We ran r2SCAN on Y6P2SbAs3 (Cm, no. 8) and found that its density of states within about 0.4 eV of the Fermi energy is 0.110 states/eV per atom.
When strontium pyrotantalate (Cmc21, no. 36) (ε_biax = +3% in the (001) plane) is calculated with PBEsol (remark: doubtful), the m_h* (harmonic average over directions) is 1.827 m₀.
We ran HSE06 on Na2InAlS4 (I-4, no. 82) and found that its computed minimum vertical band gap is 3.848 eV and its m_h* (harmonic average over directions) is 0.806 m₀.
We ran SCAN+rVV10 on Mg2Sc2Pt3 (R-3m, no. 166) and found that its density of states within about 0.2 eV of the Fermi energy is 0.519 states/eV per atom.
We ran HSE06 on CaZrN2 (R-3m, no. 166) and found that its computed E_gap is 1.42 eV.
We ran MACE-MPA-0 (machine-learned potential) on Os9O10 (P-1, no. 2) and found that its cell volume per atom is 11.9 Å³/atom.
When RuNi5 (Cmmm) is calculated with PET-OMat-S (machine-learned potential) (remark: without LO-TO splitting), the highest optical phonon frequency at Γ is 271 cm^-1.
We ran HSE06 on PbCd4Se5 (I4/mmm, no. 139) and found that its computed E_gap is 0.00 eV.
We ran rev-vdW-DF2 on AgAlOSe (P4/nmm) and found that its formation energy per atom is -1.09 eV per atom.
When Ag3Cu3Al (R3m, no. 160) is calculated with SevenNet-l3i5 (machine-learned potential) (remark: without LO-TO splitting), the highest optical phonon frequency at Γ is 323 cm^-1.
We ran PBEsol on TiRu2Pt (P4/mmm, no. 123) and found that its lattice parameter a is 3.813 Å, its lattice constant c is 3.861 Å, its D_calc is 13.17 g/cc and its mean nearest-neighbor separation is 2.696 Å.
When Mg3Pb4S7 (R-3m, no. 166) (under +2.25% shear between [1-100] and [0001]) is calculated with r2SCAN, the strain energy is 1.688 meV atom⁻¹ and the shear stress τ is 1.057 GPa.
We ran MACE-MPA-0 (machine-learned potential) on Zn2Pb2SSe2Te (Amm2, no. 38) and found that its lowest zone-center optical phonon frequency (negative if imaginary) is 15.77 cm^-1.
We ran PBEsol on VFe8 (I4/mmm, no. 139) (ε_biax = +0.75% in the (001) plane) (remark: doubtful) and found that its out-of-plane strain ε_⊥ for the (001) orientation is -0.755 %.
When Sr2Cu2ZrSe5 (C2/m, no. 12) (uniaxial strain ∥ [010]: +1.5%) is calculated with r2SCAN, the lattice parameter a is 13.52 Å, the cell length b is 4.106 Å, the lattice constant c is 9.497 Å, the D_calc is 5.530 g/cc, the mean nearest-neighbor separation is 2.576 Å and the minimum first-shell distance around Cu is 2.405 Å.
When CuInSeS (P-4, no. 81) is calculated with PBEsol, the formation energy per atom is -0.46 eV per atom.